DFT results

At the RPBE on rescaled r2SCAN geometries level, fluorine trapped by the vanadium vacancy in VSi$_2$ (vanadium disilicide) (P6$_2$22) (F coordinated by 3 Si, vacancy formation energy included, F from HF releasing H$_2$, removed V referenced to elemental V) (remark: not checked against measurements) shows a solution energy E$_{sol}$ excluding zero-point energy of 4.85 eV and a zero-point-corrected dissolution energy (zero-point term from r²SCAN) of 4.80 eV.